Simulation summary

| Compound | Case | Functional | Remark | Result |
|---|---|---|---|---|
| clean TiSi2(001) with the C54 structure | tetrakis(dimethylamido)hafnium adsorbed on a full inhibitor layer of (dimethylamino)trimethylsilane (bound by SiMe3(NMe2) → SiC3H9* + C2H6N*; 1.3 per nm²), 1.57 nm² cell | transition-state theory on rev-vdW-DF2//r2SCAN+rVV10 | not checked against measurements; the slab has a lower form; with estimated vibrations | log10(k_des/s⁻¹) for molecular desorption at 150 °C 12.9 |
| dimer-reconstructed Si(100)-(2×1) surface with each dimer atom capped by one Cl | etch step (*Ge)(*Si)SiCl2 + HCl(g) → (*Si)SiCl3 + *GeH (HCl breaking the Si-Ge back bond; once the site has reacted with 1 Cl2; Ge in place of one of the site's Si neighbours), 1.18 nm² cell | HSE06-D3(BJ)//r2SCAN+rVV10 with a ωB97M-V cluster correction | not checked against measurements; includes the strain of a crowded layer | adsorption energy of the unreacted molecule (negative = exothermic) -0.13 eV; reaction energy referenced to the separated reactants -0.99 eV |